Computed values

At the CCSD(T)//PBE0-D3(BJ) level, the gas-phase reaction Si(NMe2)3(OAc) → Si(NMe2)3 + OAc (remark: not checked against measurements; the program warned about an electronic state) shows an enthalpy of bond dissociation at 298 K of 526.9 kJ mol⁻¹.